Simulation summary

When an O atom (bonded to 3 In and 1 Ga; 3.93 Å from the defect) at interstitial H (charge +1; as a hydroxyl; nearest metals Ga at 2.5 Å, In at 2.5 Å, In at 2.6 Å, In at 2.6 Å and In at 3.1 Å) in amorphous In-Ga oxide (In:Ga = 3:1) is calculated with HSE06 on r2SCAN geometries (remark: such values missed their lab check; a learned potential made the glass), the ¹⁷O NMR quadrupolar coupling parameter C_Q is -2.65 MHz.
We ran r2SCAN on C on Si's site with added H near the SiO$_2$/4H-SiC(11$\bar{2}$0) interface (6.8 Å into the 4H-SiC from interface 1) (remark: one site in one model; not checked against measurements) and found that its passivation energy (negative if exothermic) relative to molecular H$_2$, for E$_F$ at the 4H-SiC mid-gap is 0.56 eV.
When arsenic-site tungsten in monoclinic diarsenic triselenide (P2$_1$/c) (4e site, 3-fold Se coordination, ⟨d⟩ = 2.43 Å) is calculated with HSE06 (remark: a lower state may be missing; spin-orbit coupling matters here, and is left out; less sure for a partly filled d or f shell; a charge may not be stable), the (+1/+2) defect level above the top of the valence band is 0.59 eV, the (+1/+2) defect level below the bottom of the conduction band is 1.45 eV, the (0/+1) defect level above the top of the valence band is 0.72 eV and the (0/+1) defect level below the bottom of the conduction band is 1.32 eV.
We ran PBEsol on r2SCAN geometries on an extra Rh atom in amorphous Sc2O3 (charge -1, Fermi level at mid-gap, mean over cells' lowest sites) (remark: not checked against measurements; a learned potential made the glass; the glass settled further in some cells) and found that its heat of solution relative to bulk Rh is 3.06 eV and its solution energy relative to a free Rh atom is -3.61 eV.
When an O atom (bonded to 1 Ga and 2 Zn at 1.81 to 1.99 Å) in amorphous gallium zinc oxide with an atomic Ga:Zn ratio of 1:5 (defect-free quenched configuration #7) is calculated with HSE06 on r2SCAN geometries (remark: such values missed their lab check; a learned potential made the glass), the ¹⁷O NMR quadrupolar coupling parameter C_Q is 3.98 MHz.
When scandium-site osmium in ScAl (Pm$\bar{3}$m) is calculated with r2SCAN (remark: not checked against measurements), the solution energy of Os relative to bulk Os and bulk Sc is 1.08 eV.
We ran HSE06 on r2SCAN geometries on a Zn atom (with a share of the trapped electrons; neighbours O at 1.91 and 1.91 Å; nearest metal Ga at 2.45 Å; 1.52 Å from the defect) at an O vacancy (charge 0; the missing O was bonded to 1 Ga and 3 Zn; nearest metals Zn at 1.5 Å, Ga at 1.6 Å, Zn at 2.0 Å, Zn at 2.7 Å and Zn at 3.5 Å) in amorphous In-Ga-Zn oxide (In:Ga:Zn = 1:3:6) (remark: such values missed their lab check; a learned potential made the glass) and found that its C_Q (e²qQ/h) of ⁶⁷Zn is 51.1 MHz and its η$_Q$ is 0.33.
When an In atom (bonded to 6 O; 3.94 Å from the defect) at an O vacancy with one H 2.0 Å away (charge -1; as H on metal; the missing O was bonded to 1 In, 1 Ga and 1 Zn; the metals nearest to the vacant site are Zn at 1.6 Å, Ga at 1.7 Å, In at 2.3 Å, Zn at 3.4 Å and In at 3.4 Å) in amorphous 5:1:6 indium-gallium-zinc oxide is calculated with HSE06 on r2SCAN geometries (remark: such values missed their lab check, which had only other elements; a learned potential made the glass; it may ionize in a larger cell; metals trap two of the electrons, and in HSE06 such forms are almost never as stable as charge +1), the quadrupole coupling constant C_Q of ¹¹⁵In is 137 MHz.
When the solution-phase reaction H$_2$O + GeF(OH)(SiH$_3$)$_2$ → GeF(OH)$_2$(SiH$_3$) + SiH$_4$ (solvent: water) (1 M undissociated species in pure water, implicit solvent only) is calculated with ωB97M-V/C-PCM//B3LYP-D4 (remark: checked against only a few measurements), the G(products) − G(reactants) at 25 °C is -43.2 kJ mol⁻¹.
We ran r2SCAN ΔSCF on an In atom (neighbours O at 2.13, 2.16, 2.20, 2.25 and 2.28 Å; H at 1.78 Å; nearest metal In at 3.21 Å; 1.78 Å from the defect) at an O vacancy holding two H (charge 0; as two H on metals; the missing O was bonded to 3 In; nearest metals In at 2.1 Å, In at 2.2 Å, In at 2.2 Å, In at 3.0 Å and In at 3.4 Å) in amorphous In-Ga-Zn oxide (In:Ga:Zn = 4:1:1) (remark: not checked against measurements; a learned potential made the glass) and found that its In 3d BE shift vs. mean In BE of the defect-free film is -0.13 eV.
When oxygen-site nitrogen paired with indium-site molybdenum in bixbyite diindium trioxide (charge +1, spin 1/2, on the In site with 6 O at a mean 2.19 Å, about C1 symmetry, nucleus: In with 6 O at 2.12 to 2.27 Å, 3.37 Å from the atom with the most spin) is calculated with PBEsol on HSE06 geometries (remark: not a gapped ground state in this method; the isotropic part lacks core polarization), the isotropic part of the ¹¹⁵In hyperfine interaction is 312 MHz and the axial hyperfine parameter b for indium-115 (with A∥ = a + 2b) is 3.84 MHz.
When random substitution of molybdenum by silver in molybdenum (Im$\bar{3}$m) (12.0 defects per 100 lattice sites) is calculated with PBEsol, the DOS at E$_F$ is 0.67 states/(eV atom).
When interstitial aluminum in α-aluminum(III) oxide (R$\bar{3}$c) (charge +3, S6 symmetry, atom: the defect's Al, with 6 O and 2 Al as neighbours) is calculated with RPBE at r2SCAN's lattice, the Einstein wavenumber ν̃_E in the stiffest direction with the remaining atoms held fixed is 639 1/cm.
We ran HSE06 on aluminum-site yttrium paired with aluminum-site hafnium in 2H-aluminium nitride (charge -1, spin 1, about Cs symmetry, nucleus: N with 2 Al at 1.80 Å, 1 Hf at 2.12 Å and 1 Y at 2.20 Å, 2.12 Å from the atom with the most spin) and found that its nitrogen-14 hyperfine interaction tensor eigenvalue closest to zero is 0.19 MHz, its intermediate-magnitude principal value of the ¹⁴N hyperfine tensor is 0.45 MHz, its largest-magnitude principal value of the ¹⁴N hyperfine tensor is -2.61 MHz and its core contribution to A$_{iso}$(¹⁴N) is -0.95 MHz.
When one impact of a neutral 25 eV Kr atom on clean Si(100)-p(2×2) (buckled dimers) + 13.5 F/nm² (straight down the normal, aimed 0.72 Å off the F atom sitting 1.0 Å above the top and 1.81 Å off the Si atom sitting 0.2 Å below the top, slab at 0 K, at the point of strongest force on the projectile) is calculated with r2SCAN molecular dynamics (remark: the total energy wasn't well conserved; one trajectory, not a mean), the kinetic energy of the projectile is 15.26 eV.
When an O atom (of a hydroxyl; neighbours In at 2.25 Å (which has 5 O), In at 2.27 Å (5 O), In at 2.51 Å (7 O); H at 0.979 Å; 0.98 Å from the defect) at interstitial H (charge +1; as a hydroxyl; nearest metals Zn at 2.5 Å, In at 2.5 Å, In at 2.8 Å, In at 2.9 Å and Ga at 2.9 Å) in amorphous 3:1:2 indium-gallium-zinc oxide (spectral broadening 1 eV, measured ZnO peak used as the energy calibration standard) is calculated with r2SCAN with half a core hole (remark: such values missed their lab check; a learned potential made the glass), the O K-edge absorption onset at a cross section of 0.25 Mb is 532.54 eV, the O K-edge XAS centroid (528–548 eV) is 539.50 eV, the energy of the 1st of 3 peaks in the oxygen K-edge X-ray absorption spectrum is 534.2 eV, the O K-edge absorption peak energy (2nd of 3 peaks) is 536.7 eV and the O K-edge photoabsorption peak location (no. 3 of 3) is 539.4 eV.
We ran rev-vdW-DF2//r2SCAN+rVV10 on the etch step (*Ge)2(*GeH)Ge(OH) + H2O(g) + H2O(g) → (*Ge)2Ge(OH)2 + *GeH2 + H2O(g) (H2O breaking the Ge-Ge dimer bond, with a second H2O as the proton's relay) on H-terminated Ge(100)-(2×1) (one H per dimer atom) (supercell cross-section 1.28 nm²) (remark: not checked against measurements) and found that its E(slab with both reactants co-adsorbed) − E(slab) − ΣE(isolated molecules) is -0.90 eV, its overall reaction energy (isolated reactants to isolated products) is -0.20 eV, its energy change on forming the adsorbed products from the separated reactants is -0.52 eV and its desorption energy E$_{des}$ of the volatile product is 0.32 eV.
We ran LAK on r2SCAN geometries on a Zn atom (bonded to 4 O; to 5 O without the defect; 3.94 Å from the defect) at an O vacancy with one H 2.2 Å away (charge -1; as H on metal; the missing O was bonded to 2 Ga and 1 Zn; the metals nearest to the vacant site are Ga at 1.4 Å, Ga at 1.6 Å, Zn at 2.4 Å, Ga at 2.7 Å and Zn at 3.1 Å) in amorphous Ga-Zn oxide (Ga:Zn = 5:1) (remark: such values missed their lab check; a learned potential made the glass; metals trap two of the electrons) and found that its C_Q (e²qQ/h) of ⁶⁷Zn is -27.7 MHz.
We ran optB86b-vdW on r2SCAN geometries on vacancy-mediated bismuth diffusion in tungsten monocarbide (P$\bar{6}$m2) (replacing carbon, with a carbon-site vacancy as its partner) (remark: not checked against measurements; activation energies built on it missed their lab check) and found that its barrier to migration parallel to the (001) plane is 4.05 eV, its upper limit on the migration energy for diffusion in all three dimensions is 5.31 eV and its peak energy of the highest impurity–vacancy exchange step, measured from the most strongly bound impurity–vacancy pair is 4.05 eV.
We ran DD-PBE0 on HSE06 geometries on a nitrogen vacancy paired with gallium-site manganese in wurtzite gallium mononitride (charge -1, spin 2, about C1 symmetry, nucleus: Ga with 3 N at 1.97 to 2.02 Å, 2.76 Å from the atom with the most spin) (remark: may be spin-contaminated; the isotropic part lacks core polarization) and found that its Fermi contact term for ⁶⁹Ga is -366 MHz and its Ga-69 dipolar hyperfine constant A$_{dip}$ (A∥ = A$_{iso}$ + 2A_dip) is -10.3 MHz.
When zinc-site sodium in MgZnO$_2$ (Pmc2$_1$) (chemically ordered alloy) is calculated with r2SCAN with HSE06 band edges + a polaron self-interaction correction (remark: the host's gap may be too narrow; this method missed its lab check), the (-1/0) defect level above the top of the valence band is 1.19 eV and the (-1/0) defect level below the bottom of the conduction band is 2.68 eV.
We ran ωB97M-V/SMD//B3LYP-D4 on the intermediate in the aqueous cleavage of the Si-H bond of Si(SiH3)3-H (a cluster model of silicon) by HF2⁻ (2 further explicit waters, etchant at 1 mol/L, associative path; at this point: adduct) and found that its Wiberg bond index (WBI) for the Si-H bond to the departing group is 0.90, its central Si atomic charge (IAO) is 0.35 e, its charge of the departing H atom in the intrinsic atomic orbital basis is -0.15 e and its Si-F Wiberg bond order (new bond) is 0.26.
We ran rev-vdW-DF2 on CH$_3$ on the (211) surface of rhodium precovered with 5.6 chlorine atoms per nm² (cell cross-section 1.07 nm^2) and found that its shortest C-Rh distance (adsorbate C, surface Rh) is 2.09 Å and its intra-adsorbate C–H bond length is 1.10 Å.
We ran TASK on r2SCAN geometries on substitutionally Mo-doped MgZnO$_2$ (Pmc21), Mo_Mg on 3.12% of the Mg sites, 6.6×10²⁰ cm⁻³ (ordered alloy, periodic array of neutral dopants, at the undoped r2SCAN lattice, site symmetry 1, no spin-orbit coupling) (remark: not checked against measurements; another form is close in energy, and other methods may prefer it; dopant states pin the Fermi level, so the carrier count is an estimate) and found that its doping-induced valence-band-edge shift ΔE$_v$ for the lowest split component (majority spin) is -0.054 eV, its majority-spin spectral weight of the lowest VBM sublevel is 37 %, its majority-spin VB edge shift (doped − undoped), second-lowest split level is -0.001 eV and its majority-spin spectral weight of the second-lowest level of the split valence band edge is 56 %.